Calculated properties

formula & space group & theory & bare intraband plasma frequency ħω_p [eV] & smallest eigenvalue of the unscreened plasma frequency tensor [eV] & energy of the lowest plasmon mode [eV] & solar absorptance of an opaque sample [%] & daylight transmittance of a 10 nm film [%] & spectral width of the hyperbolic regime [eV] \\
\hline
Hf$_2$Sc$_3$Zn$_3$ & No. 71 & r²SCAN & 3.08 & 2.17 & 14.46 & 45 & 25 & 0.00 \\
CuSnTi$_2$ & No. 123 & r²SCAN & 3.27 & 1.79 & 15.52 & 47 & 26 & 0.00 \\